{"formula": "MgAl2TiO6", "sg": "#146", "xc": "r2SCAN+U", "mean linear CTE at room temperature (r2SCAN+U, full QHA) [ppm/°C]": 7.1, "proportion of the positive part of the thermal expansion coefficient α at room temperature cancelled by phonons with Grüneisen parameter γ < 0, from r2SCAN with a Hubbard U correction [%]": 0.00, "ratio of lattice thermal conductivity to linear thermal expansion coefficient at room temperature (r2SCAN+U) [MW/m]": 2.12}